Simulation summary

[r2SCAN meta-GGA] Ru₄SiP (Pmn2₁, #31) (remark: the magnetic order is undecided): magnetic moment per atom = 0.06 μB/atom
[r2SCAN meta-GGA] BaAl₃ (Cmcm, #63): magnetic moment per atom = 0.00 μB/atom
[r2SCAN meta-GGA] arsenolite (As4O6) (Fd-3m): magnetic moment per atom = 0.00 μB/atom
[r2SCAN meta-GGA] Cu₂Zn₂S₃ (P-6m2, #187): magnetic moment per atom = 0.00 μB/atom
[r2SCAN+rVV10] CuBe₂AlTe₄ (I-42m, #121): magnetic moment per atom = 0.00 μB/atom
[r2SCAN meta-GGA] HgPt₇O₁₆ (C2/m, #12) (remark: the magnetic order is undecided): magnetic moment per atom = 0.07 μB/atom
[r2SCAN meta-GGA] Y₂MoN₃ (Immm, #71): magnetic moment per atom = 0.00 μB/atom
[r2SCAN meta-GGA] Lu3BiV4O16 (P-4m2): magnetic moment per atom = 0.00 μB/atom
[r2SCAN meta-GGA] YF3 (P63/mmc): magnetic moment per atom = 0.00 μB/atom
[r2SCAN meta-GGA] FePS (P2₁/c, #14): magnetic moment per atom = 0.00 μB/atom
[r2SCAN+rVV10] sudburyite (PdSb) (P63/mmc): magnetic moment per atom = 0.00 μB/atom
[r2SCAN+U] CuFeInO₄ (Cm, #8): magnetic moment per atom = 0.00 μB/atom
[r2SCAN meta-GGA] Zr₂Si₂AsTe (P4/nmm, #129): magnetic moment per atom = 0.00 μB/atom
[r2SCAN meta-GGA] Mo₅As₄ (I4/m, #87): magnetic moment per atom = 0.00 μB/atom
[r2SCAN meta-GGA] vacancy-ordered double perovskite cesium hafnium chloride: magnetic moment per atom = 0.00 μB/atom
[r2SCAN+rVV10] LiPaO₃ (Cmcm, #63): magnetic moment per atom = 0.00 μB/atom
[r2SCAN meta-GGA] cesium hexafluoroaurate (R-3m, #166): magnetic moment per atom = 0.00 μB/atom
[r2SCAN meta-GGA] ScHf₂S₆ (R-3m, #166): magnetic moment per atom = 0.00 μB/atom
[DFT (PBE)] ThCu₂ (P6/mmm, #191): magnetic moment per atom = 0.00 μB/atom
[r2SCAN meta-GGA] Th2Os2Pb (Cmmm): magnetic moment per atom = 0.00 μB/atom
[r2SCAN meta-GGA] ZrGeP (P4/nmm, #129): magnetic moment per atom = 0.00 μB/atom
[r2SCAN+rVV10] Na2SnO3 (C2/m): magnetic moment per atom = 0.00 μB/atom
[r2SCAN meta-GGA] LaAl6 (P42/mnm): magnetic moment per atom = 0.00 μB/atom
[r2SCAN+rVV10] RbKCuP (P2₁/m, #11): magnetic moment per atom = 0.00 μB/atom